{"compound": "Cd2ZnS2Te", "space_group": "P3m1", "system": "+0.75% uniaxial strain along [1-100]", "method": "r2SCAN", "lattice parameter a [angstrom]": 4.204, "lattice constant c [angstrom]": 10.45, "calculated density [g/cc]": 5.032, "average nearest-neighbor distance [angstrom]": 2.533, "d_min(S–first shell) [angstrom]": 2.490, "longest S bond length in the first coordination shell [angstrom]": 2.563}
{"compound": "Sc2InS", "space_group": "R-3m", "system": "-1.5% uniaxial strain along [1-100]", "method": "r2SCAN", "lattice parameter a [angstrom]": 3.535, "lattice constant c [angstrom]": 22.80, "calculated density [g/cc]": 4.740, "average nearest-neighbor distance [angstrom]": 2.671, "d_min(S–first shell) [angstrom]": 2.535, "longest S bond length in the first coordination shell [angstrom]": 2.546}
{"compound": "Ta2CrRu", "space_group": "No. 123", "method": "r2SCAN", "lattice parameter a [angstrom]": 3.109, "lattice constant c [angstrom]": 6.259, "calculated density [g/cc]": 14.14, "average nearest-neighbor distance [angstrom]": 2.680}
{"compound": "Ga2SiO5", "space_group": "Pnma", "system": "at 6 GPa", "method": "r2SCAN", "lattice parameter a [angstrom]": 7.746, "lattice parameter b [angstrom]": 5.908, "lattice constant c [angstrom]": 7.620, "calculated density [g/cc]": 4.715, "average nearest-neighbor distance [angstrom]": 1.696, "d_min(Si–first shell) [angstrom]": 1.577}
{"compound": "La3CeCu2O8", "space_group": "Amm2", "system": "at 6 GPa", "method": "PBEsol", "lattice parameter a [angstrom]": 5.550, "lattice parameter b [angstrom]": 5.555, "lattice constant c [angstrom]": 11.90, "calculated density [g/cc]": 7.348, "average nearest-neighbor distance [angstrom]": 2.148, "d_min(Ce–first shell) [angstrom]": 2.240}
{"compound": "Ti3Pt2NiGe3", "space_group": "No. 156", "method": "HSE06", "lattice parameter a [angstrom]": 4.122, "lattice constant c [angstrom]": 10.11, "calculated density [g/cc]": 9.049, "average nearest-neighbor distance [angstrom]": 2.485}
{"compound": "ZrCuGe", "space_group": "I4/mmm", "method": "r2SCAN", "lattice parameter a [angstrom]": 3.804, "lattice constant c [angstrom]": 13.55, "calculated density [g/cc]": 7.701, "average nearest-neighbor distance [angstrom]": 2.621}
{"compound": "SnH2F2", "space_group": "No. 15", "system": "at 4 GPa", "method": "r2SCAN+D3(BJ)", "lattice parameter a [angstrom]": 7.831, "lattice parameter b [angstrom]": 3.941, "lattice constant c [angstrom]": 6.822, "calculated density [g/cc]": 5.231, "average nearest-neighbor distance [angstrom]": 1.913, "d_min(F–first shell) [angstrom]": 2.298}
{"compound": "Co2Ni2Cu3", "space_group": "Imm2", "system": "-1.5% uniaxial strain along [001]", "method": "r2SCAN", "lattice parameter a [angstrom]": 2.468, "lattice parameter b [angstrom]": 3.681, "lattice constant c [angstrom]": 16.90, "calculated density [g/cc]": 9.215, "average nearest-neighbor distance [angstrom]": 2.407, "d_min(Cu–first shell) [angstrom]": 2.391}
{"compound": "wurtzite LiBr", "space_group": "P63mc", "system": "at 3 GPa", "method": "PBEsol", "lattice parameter a [angstrom]": 3.993, "lattice constant c [angstrom]": 6.342, "calculated density [g/cc]": 3.294, "average nearest-neighbor distance [angstrom]": 2.421, "d_min(Br–first shell) [angstrom]": 2.421, "longest Br bond length in the first coordination shell [angstrom]": 2.430, "experiment": "LiBr (NaCl structure, Fm-3m) at ambient pressure: density 3.464 g/cm³"}
{"compound": "HfMnAu6", "space_group": "No. 12", "system": "+2.4% uniaxial strain along [010]", "method": "PBEsol", "lattice parameter a [angstrom]": 8.842, "lattice parameter b [angstrom]": 4.238, "lattice constant c [angstrom]": 8.262, "calculated density [g/cc]": 17.21, "average nearest-neighbor distance [angstrom]": 2.816, "d_min(Hf–first shell) [angstrom]": 2.859}
{"compound": "VMo2TaSe8", "space_group": "No. 156", "method": "r2SCAN+rVV10", "lattice parameter a [angstrom]": 3.357, "lattice constant c [angstrom]": 26.01, "calculated density [g/cc]": 6.907, "average nearest-neighbor distance [angstrom]": 2.540, "d_min(Mo–first shell) [angstrom]": 2.541, "longest Mo bond length in the first coordination shell [angstrom]": 2.541}
{"compound": "perfluoronaphthalene (C10F8)", "method": "r2SCAN+D3(BJ)", "remark": "doubtful: the cell may not be fully relaxed", "lattice parameter a [angstrom]": 9.130, "lattice parameter b [angstrom]": 6.081, "cell angle beta (conventional cell) [degrees]": 116.7}
{"compound": "ordered PbMg3Se2Te1.5S0.5", "space_group": "No. 42", "system": "-2% biaxial strain in the (001) plane", "method": "HSE06", "lattice parameter a [angstrom]": 8.579, "lattice parameter b [angstrom]": 8.701, "lattice constant c [angstrom]": 26.45, "calculated density [g/cc]": 4.344, "average nearest-neighbor distance [angstrom]": 2.635, "d_min(Te–first shell) [angstrom]": 2.751}
{"compound": "K2ZrTiO6", "space_group": "Cm", "method": "HSE06", "lattice parameter a [angstrom]": 10.64, "lattice parameter b [angstrom]": 4.086, "lattice constant c [angstrom]": 7.049, "calculated density [g/cc]": 3.889, "average nearest-neighbor distance [angstrom]": 1.963, "cell angle beta (conventional cell) [degrees]": 119.2}
{"compound": "WO2", "space_group": "No. 225", "method": "r2SCAN", "lattice parameter a [angstrom]": 4.918, "calculated density [g/cc]": 12.05, "average nearest-neighbor distance [angstrom]": 2.130, "experiment": "WO2 (P21/c): density 10.8 g/cm³"}
{"compound": "TaGe2", "space_group": "No. 62", "system": "+1% uniaxial strain along [100]", "method": "r2SCAN", "lattice parameter a [angstrom]": 6.549, "lattice parameter b [angstrom]": 3.472, "lattice constant c [angstrom]": 8.928, "calculated density [g/cc]": 10.67, "average nearest-neighbor distance [angstrom]": 2.634, "d_min(Ta–first shell) [angstrom]": 2.656, "experiment": "unstrained TaGe2 (CrSi2 type, P6222): density 11.28 g/cm³ (pycnometric)"}
{"compound": "Ni", "space_group": "Fm-3m", "system": "-0.75% uniaxial strain along [111]", "method": "r2SCAN", "lattice parameter a [angstrom]": 3.473, "calculated density [g/cc]": 9.305, "average nearest-neighbor distance [angstrom]": 2.448, "d_min(Ni–first shell) [angstrom]": 2.448, "longest Ni bond length in the first coordination shell [angstrom]": 2.464, "average lateral strain [%]": 0.177, "experiment": "unstrained Ni (Fm-3m): a = 3.52 Å, density 8.9 g/cm³ (fibre)"}
{"compound": "Fe4TiSnO8", "space_group": "No. 119", "method": "PBE+U", "lattice parameter a [angstrom]": 6.226, "lattice constant c [angstrom]": 8.619}
{"compound": "Ti3C2N", "space_group": "No. 71", "method": "r2SCAN", "lattice parameter a [angstrom]": 3.040, "lattice parameter b [angstrom]": 4.294, "lattice constant c [angstrom]": 9.133, "calculated density [g/cc]": 5.059, "average nearest-neighbor distance [angstrom]": 2.144, "d_min(C–first shell) [angstrom]": 2.143}
{"compound": "Rb2KAg3Sb2", "space_group": "R-3m", "system": "+1% biaxial strain in the (10-10) plane", "method": "r2SCAN", "lattice parameter a [angstrom]": 6.321, "lattice constant c [angstrom]": 23.14, "calculated density [g/cc]": 4.786, "average nearest-neighbor distance [angstrom]": 3.117, "d_min(Rb–first shell) [angstrom]": 3.654, "longest Rb bond length in the first coordination shell [angstrom]": 4.110}
{"compound": "Cd3S2Te", "space_group": "No. 8", "system": "+4.5% biaxial strain in the (001) plane", "method": "HSE06", "lattice parameter a [angstrom]": 7.817, "lattice parameter b [angstrom]": 13.55, "lattice constant c [angstrom]": 7.296, "calculated density [g/cc]": 4.864, "average nearest-neighbor distance [angstrom]": 2.627, "d_min(S–first shell) [angstrom]": 2.558}
{"compound": "ordered Zr0.5Ti0.5SeTe", "space_group": "No. 156", "system": "at 3 GPa", "method": "r2SCAN+D3(BJ)", "lattice parameter a [angstrom]": 3.709, "lattice constant c [angstrom]": 12.29, "calculated density [g/cc]": 6.263, "average nearest-neighbor distance [angstrom]": 2.667, "d_min(Ti–first shell) [angstrom]": 2.535, "longest Ti bond length in the first coordination shell [angstrom]": 2.773}
{"compound": "ordered Y3Ru2Zn0.5Cd0.5", "space_group": "No. 123", "system": "-1.5% uniaxial strain along [001]", "method": "r2SCAN", "lattice parameter a [angstrom]": 3.446, "lattice constant c [angstrom]": 42.54, "calculated density [g/cc]": 7.332, "average nearest-neighbor distance [angstrom]": 2.963, "d_min(Ru–first shell) [angstrom]": 2.901, "longest Ru bond length in the first coordination shell [angstrom]": 2.990}